Computed values

When In2GaAlO6 (space group Cm) (+2.25% shear strain between [100] and [010]) is calculated with GGA-PBEsol, the avg. NN distance rNN is 1.935 Å, the distance from oxygen to the closest atom in its first coordination shell is 1.859 Å and the maximum distance from O to its first-shell neighbors is 2.369 Å.
We ran r2SCAN meta-GGA on Ti2PbSrO6 (space group I4mm) (in the BaSrTi2O6 lattice) and found that its avg. NN distance rNN is 2.051 Å and its average Pb-site bond length (12 nearest neighbors) is 2.814 Å.
We ran GGA-PBEsol on CdHg4SeTe4 (space group R3m) (in the Hg4ZnSeTe4 lattice) and found that its avg. NN distance rNN is 2.735 Å and its average Cd-site bond length (4 nearest neighbors) is 2.769 Å.
When CuAsCl4 (space group C2/m) (in the CuSbCl4 lattice) is calculated with PBE+D3(BJ), the avg. NN distance rNN is 2.516 Å and the average As-site bond length (6 nearest neighbors) is 2.543 Å.
When InTaO4 (indium tantalate) (space group P-4m2) (in the TiTaO4 lattice) is calculated with GGA-PBEsol, the avg. NN distance rNN is 2.003 Å and the average In-site bond length (4 nearest neighbors) is 2.050 Å.
We ran GGA-PBE on Pt2PdNiSi4 (space group Pm) (+2.4% biaxial strain in the (100) plane, other dimensions held) and found that its avg. NN distance rNN is 2.422 Å, its distance from silicon to the closest atom in its first coordination shell is 2.385 Å and its maximum distance from Si to its first-shell neighbors is 2.940 Å.
When SnSiO4 (space group P21) (+1% biaxial strain in the (010) plane, other dimensions held) is calculated with GGA-PBEsol, the avg. NN distance rNN is 1.745 Å, the distance from tin to the closest atom in its first coordination shell is 1.937 Å and the maximum distance from Sn to its first-shell neighbors is 2.179 Å.
We ran GGA-PBEsol on CaB12Si (space group P4/mmm) (on the lattice of BaB12Si) and found that its avg. NN distance rNN is 1.886 Å and its average Ca-site bond length (24 nearest neighbors) is 3.078 Å.
We ran rev-vdW-DF2 on HfWS2Te2 (space group P-6m2) (in the WMoS2Te2 lattice) and found that its avg. NN distance rNN is 2.618 Å and its average Hf-site bond length (6 nearest neighbors) is 2.516 Å.
When Sn6SSe5 (space group C2/m) (on the lattice of Pb6SSe5) is calculated with GGA-PBE, the avg. NN distance rNN is 3.036 Å and the average Sn-site bond length (6 nearest neighbors) is 3.092 Å.
When a sheet of MoReS4 is calculated with GGA-PBE, the avg. NN distance rNN is 2.397 Å, the height difference Δz between the highest and lowest atoms is 3.265 Å, the lattice parameter a is 3.145 Å, the cell parameter along the b axis is 5.565 Å and the average Mo-site bond length (6 nearest neighbors) is 2.426 Å.
When Hf2Nb2CrN5 (space group R3m) (-4.5% biaxial strain in the (0001) plane, other dimensions held) is calculated with GGA-PBEsol, the avg. NN distance rNN is 2.102 Å, the distance from hafnium to the closest atom in its first coordination shell is 2.140 Å and the maximum distance from Hf to its first-shell neighbors is 2.146 Å.